Calculated properties

According to TASK, ordered W₀.₅Mo₀.₅Se₀.₂₅Te₁.₇₅ [P3m1] (uniaxially strained by +2% along [11̄00], zero transverse strain) has an effective mass of electrons of 0.68 mₑ.

At the r²SCAN level, PbInYCl₆ [P312] (remark: doubtful) shows an effective mass of electrons of 1.13 mₑ.

At the GGA-PBEsol level, CsBrF₂ [P6₃/mmc] shows an effective mass of electrons of 1.16 mₑ.

At the GGA-PBEsol level, SrNa₂Se₂ [P3̄m1] (under biaxial strain of +2% in the (112̄0) plane, other dimensions fixed) shows an effective mass of electrons of 0.21 mₑ.

According to HSE, Al₃Ga₂InAs₆ [P3m1] (+0.8% uniaxial strain parallel to [112̄0]) has an effective mass of electrons of 0.17 mₑ.

At the WC level, MgAg₂SiO₄ [I4̄] (at 4 GPa) shows an effective mass of electrons of 0.36 mₑ.

At the GGA-PBEsol level, ordered Ba₀.₅Sr₀.₅Mg₂O₃ [C2/m] shows an effective mass of electrons of 0.77 mₑ.

At the TPSS level, Mg2HgZnS4 [P3m1] shows an effective mass of electrons of 0.19 mₑ.

At the r2SCAN+D3(BJ) level, Pt₂ZrS₂Se₄ [Cm] shows an effective mass of electrons of 0.43 mₑ.

According to rev-vdW-DF2, Ga₃Se₂S [P3m1] (-1.5% biaxial strain parallel to (0001)) has an effective mass of electrons of 0.16 mₑ.

At the GGA-PBEsol level, ordered KSnAs₀.₅Sb₀.₂₅P₀.₂₅ [Cm] shows an effective mass of electrons of 0.12 mₑ.

According to DFT-LDA, Bi₂CaLi₄ [R3̄m] has an effective mass of electrons of 0.32 mₑ.

According to GGA-PBEsol, BiZnSrH [P3m1] has an effective mass of electrons of 0.04 mₑ.

According to WC, YLaSi₂O₇ [C2/c] (C2 configuration, 33% heteroatomic pairs) has an effective mass of electrons of 0.59 mₑ.

At the rev-vdW-DF2 level, Pt₄SnS₁₀ [C2/m] shows an effective mass of electrons of 0.41 mₑ.

According to sX-LDA, C₁₆H₃₀Si₂ [P1̄] (at 0.5 GPa) (remark: doubtful) has an effective mass of electrons of 4.44 mₑ.

At the r2SCAN+D3(BJ)-ATM level, C₆H₄BrNO [P2₁] (remark: doubtful) shows an effective mass of electrons of 3.72 mₑ.

At the r²SCAN level, a sheet of ordered GeS₁.₅Se₀.₅ (remark: doubtful) shows an effective mass of electrons of 0.28 mₑ.

At the HSE12 level, C₄H₆N₂Te₃ [P2₁/c] (remark: doubtful) shows an effective mass of electrons of 2.47 mₑ.

According to GGA-PBEsol, Li2Ni2TeO6 [C2/m] (remark: not the ground state) has an effective mass of electrons of 2.02 mₑ.

At the GGA-PBEsol level, magnesium monosulfide (MgS) [P3m1] shows an effective mass of electrons of 0.26 mₑ.

According to r2SCAN+rVV10, C₅FeO₅ [C2/c] (-1% biaxial strain parallel to (001)) has an effective mass of electrons of 3.77 mₑ.

According to GGA-PBEsol, 4H-carborundum [P6₃mc] ([11̄00], [0001] shear strain component = +2.4%) (remark: doubtful) has an effective mass of electrons of 0.35 mₑ. When unstrained SiC (4H, P63mc) is measured, the electron mass is 0.36 m_e (300 K).

At the HSEsol level, chalcopyrite silver aluminium diselenide [I4̄2d] shows an effective mass of electrons of 0.15 mₑ.